{"formula": "monoclinic Zn5HgS3Se3", "sg": "Pm", "case": "neutral mercury on the sulfur site (Hg_S) (next to 4 Zn), 24-atom cell, chemical potentials of the pure elements", "xc": "PBEsol", "formation enthalpy [eV]": 3.85}
{"formula": "orthorhombic Ge3Si6C", "sg": "Imm2", "case": "neutral carbon on the germanium site (C_Ge) (site 2 of 3), 50-atom cell, chemical potentials of the pure elements", "xc": "PBEsol", "formation enthalpy [eV]": 0.53}
{"formula": "YZr2Pt9", "sg": "P4/mmm", "case": "neutral Pt vacancy (site 1 of 4), 24-atom cell, from the pure elements", "xc": "vdW-DF3-opt1", "remark": "doubtful: it includes the strain energy of another functional's geometry", "formation enthalpy [eV]": 2.10}
{"formula": "Tl2CdGeSe4", "sg": "I-42m", "case": "neutral Ge-on-Se antisite, 32-atom cell, from the pure elements", "xc": "LDA", "remark": "doubtful: it includes the strain energy of another functional's geometry", "formation enthalpy [eV]": 2.44}
{"formula": "orthorhombic BiSF", "sg": "Pnma", "case": "neutral interstitial fluorine (F_i), 24-atom cell, chemical potentials of the pure elements", "xc": "vdW-DF2", "remark": "doubtful: it includes the strain energy of another functional's geometry", "formation enthalpy [eV]": -0.18}
{"formula": "Mg2Pb3S3Se2", "sg": "Cm", "case": "neutral Pb vacancy (site 1 of 3), 30-atom cell, from the pure elements", "xc": "optB86b-vdW", "remark": "doubtful: it includes the strain energy of another functional's geometry", "formation enthalpy [eV]": 2.33}
{"formula": "trigonal Sn4TiSe10", "sg": "P-3m1", "case": "neutral selenium-site vacancy (V_Se) (site 5 of 5), 45-atom cell, chemical potentials of the pure elements", "xc": "LDA", "remark": "doubtful: it includes the strain energy of another functional's geometry", "formation enthalpy [eV]": 1.23}
{"formula": "La14InSn", "sg": "P4/mmm", "case": "neutral La vacancy (site 4 of 5), 32-atom cell, from the pure elements", "xc": "r²SCAN", "formation enthalpy [eV]": 1.50}
{"formula": "monoclinic In2Sb2SeTe5", "sg": "Cm", "case": "neutral tellurium on the indium site (Te_In) (6-fold site), 30-atom cell, chemical potentials of the pure elements", "xc": "LDA", "remark": "doubtful: it includes the strain energy of another functional's geometry", "formation enthalpy [eV]": 0.99}
{"formula": "rhombohedral In4TlI5", "sg": "R-3m", "case": "neutral indium on the iodine site (In_I) (site 1 of 3), 30-atom cell, chemical potentials of the pure elements", "xc": "MS0", "remark": "doubtful: it includes the strain energy of another functional's geometry", "formation enthalpy [eV]": 2.77}
{"formula": "Cr5B2Ge", "sg": "I4/mcm", "case": "neutral Ge-on-B antisite, 32-atom cell, from the pure elements", "xc": "PBEsol", "formation enthalpy [eV]": 2.74}
{"formula": "double perovskite FeNaCs2Cl6", "case": "neutral chlorine-site vacancy (V_Cl), 30-atom cell, chemical potentials of the pure elements", "xc": "r²SCAN", "formation enthalpy [eV]": 1.74}
{"formula": "tetragonal In2AuPd5", "sg": "I4/mmm", "case": "neutral palladium-site vacancy (V_Pd) (next to 4 In and 8 Pd), 32-atom cell, chemical potentials of the pure elements", "xc": "PBEsol", "formation enthalpy [eV]": 1.45}
{"formula": "hexagonal Cu4Ti3Si2", "sg": "P-62m", "case": "neutral titanium on the copper site (Ti_Cu) (12-fold site), 27-atom cell, chemical potentials of the pure elements", "xc": "r2SCAN+rVV10", "remark": "doubtful: it includes the strain energy of another functional's geometry", "formation enthalpy [eV]": 0.64}
{"formula": "rhombohedral Zn3CdTe4", "sg": "R3m", "case": "neutral tellurium-site vacancy (V_Te) (site 1 of 4), 32-atom cell, chemical potentials of the pure elements", "xc": "LDA", "remark": "doubtful: it includes the strain energy of another functional's geometry", "formation enthalpy [eV]": 3.21}
{"formula": "orthorhombic BaP2O4H4", "sg": "Ccce", "case": "neutral interstitial hydrogen (H_i), 44-atom cell, chemical potentials of the pure elements", "xc": "rVV10", "formation enthalpy [eV]": 2.60}